Q: What does r2SCAN+D3(BJ) give for Br substituting for Se in Cu3NbSeTe3 (space group R3m) (1 in 4)?
A: The substitution energy E_sub is 1.17 eV.

Q: What does DFT (r2SCAN) give for a Cr dopant on a Mg site in MgO (site fraction 1/27)?
A: The substitution energy E_sub is 3.04 eV.

Task: estimate the PET-MAD-S 1.6 (machine-learned potential) result for Si substituting for Al (3-fold site) in PdAl3 (space group P21/m) (1 in 36) (remark: doubtful).
Answer: substitution energy E_sub 1.11 eV

Q: What does DFT (r2SCAN) give for a Cd dopant on an Al site in Al4AuPt (space group P4/mmm) (site fraction 1/16)?
A: The substitution energy E_sub is 1.13 eV.